DFT results

When tetragonal (P42/nmc) Hf0.5Zr0.5O2 with N on 1.56% of the anion sites and F on 1.56% of the anion sites (stress-free, one quasi-random Hf16Zr16O62NF cell) is calculated with r2SCAN+rVV10 (remark: this method missed its lab check; functionals disagree widely), the orientationally averaged static dielectric constant, clamped cell is 61.6, the smallest principal static relative permittivity, strain-clamped is 18.5, the middle principal static relative permittivity at fixed strain is 70.5 and the largest eigenvalue of the static dielectric tensor at fixed strain is 95.7.
We ran LDA on monoclinic (P21/c) ZrO2 with Sr on 3.12% of the cation sites and compensating vacancies on 1.56% of the O sites (clamped to the polar phase's (001) plane at +1% biaxial strain, in its own lowest orientation, one quasi-random Zr31SrO63 cell) (remark: not checked against measurements) and found that its orientationally averaged static dielectric constant, clamped cell is 20.1, its static ε_zz at fixed strain, z along the film normal, the long axis along z and the twofold axis normal to z is 16.6, its ⟨ε_∞⟩ is 5.25, its smallest principal static relative permittivity, strain-clamped is 16.4, its middle principal static relative permittivity at fixed strain is 21.5 and its largest eigenvalue of the static dielectric tensor at fixed strain is 22.3.
We ran r2SCAN on Ba-doped monoclinic ZrO2 (P21/c) with Ba on 3.12% of cation sites and charge-compensating vacancies on 1.56% of O sites (clamped to the polar phase's (001) plane at -1% biaxial strain, in its own lowest orientation, one quasi-random Zr31BaO63 cell) (remark: not checked against measurements) and found that its orientationally averaged static dielectric constant, clamped cell is 20.0, its static ε_zz at fixed strain, z along the film normal, the long axis along z and the twofold axis normal to z is 17.1, its ⟨ε_∞⟩ is 4.86, its smallest principal static relative permittivity, strain-clamped is 16.7, its middle principal static relative permittivity at fixed strain is 21.6 and its largest eigenvalue of the static dielectric tensor at fixed strain is 21.7.
When perovskite LaAlO3 ((110) film at -2% biaxial strain, space group Imma, pseudocubic axes a ≤ b, single domain at 0 K and fixed strain) is calculated with r2SCAN+rVV10 with PBEsol's Born charges and ε∞ (remark: not checked against measurements), the directionally averaged static relative permittivity ε_r is 22.9, the static out-of-plane permittivity is 24.5, the a-axis static dielectric constant is 23.6, the total (electronic + ionic) dielectric constant along b is 23.6 and the static permittivity ε_c is 21.6.
When monoclinic (P21/c) ZrO2 with Ga on 12.5% of the cation sites and compensating vacancies on 3.12% of the O sites (clamped to the polar phase's (111) plane at +2% biaxial strain, in its own lowest orientation, one quasi-random Zr28Ga4O62 cell) is calculated with LDA (remark: not checked against measurements), the orientationally averaged static dielectric constant, clamped cell is 20.5, the static relative permittivity perpendicular to the film plane, strain held fixed, long axis inclined about 55° and twofold axis about 55° to the normal, the normal within the obtuse monoclinic angle is 21.3, the ⟨ε_∞⟩ is 5.31, the smallest principal static relative permittivity, strain-clamped is 18.2, the middle principal static relative permittivity at fixed strain is 21.1 and the largest eigenvalue of the static dielectric tensor at fixed strain is 22.4.
When the polar Pca2₁ phase of Hf0.5Zr0.5O2 with 9.38 cat.% Ce (stress-free, one quasi-random Zr15Hf14Ce3O64 cell) is calculated with r2SCAN+rVV10, the orientationally averaged static dielectric constant, clamped cell is 24.9, the ε_11^S (static, a = long axis) is 21.5, the low-frequency dielectric constant along [010], clamped cell is 26.4 and the ε_c at fixed strain (static, polar axis) is 26.9.
We ran LDA on anatase TiO2:Al,Cl (1 Al replacing Ti, 1 Cl replacing O, 16-formula-unit cell) (lowest arrangement found, stress-free, space group P1, the ideal anatase cell's axes a ≤ b, single domain at 0 K and fixed strain) (remark: the same calculation in r2SCAN+rVV10 missed its lab check; the cell is polar, so this may be a frozen ferroelectric's response) and found that its directionally averaged static relative permittivity ε_r is 47.8, its a-axis static dielectric constant is 44.5, its total (electronic + ionic) dielectric constant along b is 72.7 and its static permittivity ε_c is 26.1.
When rutile-structured TiO2 with 2 aluminum substituted for titanium and 1 missing oxygen atom per 8 formula units (lowest arrangement found, (001) film at -1% biaxial strain, space group Cm, the ideal rutile cell's axes a ≤ b, single domain at 0 K and fixed strain) is calculated with PBEsol (remark: the same calculation in r2SCAN+rVV10 missed its lab check; undoped rutile TiO2 comes out much too soft), the directionally averaged static relative permittivity ε_r is 45.0, the static out-of-plane permittivity is 74.3, the a-axis static dielectric constant is 30.3, the total (electronic + ionic) dielectric constant along b is 30.3 and the static permittivity ε_c is 74.4.
We ran LDA on Mg-doped polar orthorhombic HfO2 (Pca2₁) with Mg on 3.12% of cation sites and charge-compensating vacancies on 1.56% of O sites ((111) film at 0% biaxial strain, one quasi-random Hf31MgO63 cell) (remark: not checked against measurements) and found that its orientationally averaged static dielectric constant, clamped cell is 21.0, its static dielectric constant perpendicular to the film plane at constant strain is 21.2, its ⟨ε_∞⟩ is 5.08, its ε_11^S (static, a = long axis) is 18.8, its low-frequency dielectric constant along [010], clamped cell is 22.8 and its ε_c at fixed strain (static, polar axis) is 21.3.
We ran LDA on SrTiO3 (perovskite) ((111) film at -3% biaxial strain, space group C2/m, pseudocubic axes a ≤ b ≤ c, single domain at 0 K and fixed strain) (remark: the same calculation in r2SCAN+rVV10 missed its lab check; functionals disagree over twofold along one direction; omits the quantum motion that keeps real SrTiO3 non-polar) and found that its directionally averaged static relative permittivity ε_r is 149, its static out-of-plane permittivity is 186, its a-axis static dielectric constant is 143, its total (electronic + ionic) dielectric constant along b is 152 and its static permittivity ε_c is 152.
We ran PBEsol on Cr-doped monoclinic Hf0.5Zr0.5O2 (P21/c) with Cr on 18.8% of cation sites and charge-compensating vacancies on 4.69% of O sites (stress-free, one quasi-random Hf13Zr13Cr6O61 cell) (remark: the gap is narrow, which makes responses unsure) and found that its orientationally averaged static dielectric constant, clamped cell is 19.6, its smallest principal static relative permittivity, strain-clamped is 16.8, its middle principal static relative permittivity at fixed strain is 21.0 and its largest eigenvalue of the static dielectric tensor at fixed strain is 21.1.
We ran r2SCAN on ZrO2 in the tetragonal P42/nmc structure with Sc replacing 6.25% of the cations, charge-balanced by vacancies on 1.56% of the O sites (clamped to the polar phase's (111) plane at +2% biaxial strain, in its own lowest orientation, one quasi-random Zr30Sc2O63 cell) (remark: the same calculation in r2SCAN+rVV10 missed its lab check; the tetragonal cell is distorted, and is tetragonal only on average) and found that its orientationally averaged static dielectric constant, clamped cell is 33.9, its out-of-plane static dielectric constant (constant strain, fourfold axis ~55° from the surface normal) is 27.6, its smallest principal static relative permittivity, strain-clamped is 19.8, its middle principal static relative permittivity at fixed strain is 33.0 and its largest eigenvalue of the static dielectric tensor at fixed strain is 48.9.